DFT results

Calculations on the reaction Ru(dmpd)2* + H* → Ru(dmpd)* + Hdmpd* on Ru(0001) (Hdmpd: 2,4-dimethyl-1,3-pentadiene, dmpd: 2,4-dimethylpentadienyl) with r2SCAN+rVV10//rev-vdW-DF2 (remark: the same calculation in rev-vdW-DF2 missed its lab check; the path may rise further; the barrier may be far too high, as the path may not begin at the reactant's lowest pose; only an estimate, as no saddle converged) yield a barrier height from the separately adsorbed reactants of 0.62 eV.
With GGA-PBEsol, we obtain for the band of the Hf-O stretch of O bonded to Hf and Mg (one mode per cell) at the reacting site after the step Mg-O-H* + Hf(NMe2)4 → Mg-O-Hf(NMe2)3* + HNMe2 (earlier: MgCp2 binds at O-H and loses Cp as CpH, then H2O replaces the grafted group's Cp with OH, releasing CpH) on hydroxylated (101) face of α-cristobalite SiO₂ with 4.9 OH nm⁻² present as single silanols (1.6 nm² cell) (remark: not checked against measurements; the product may have lower forms; rough, from few k-points) an infrared band strength per cell, summed over the two in-plane axes of 230 km/mol.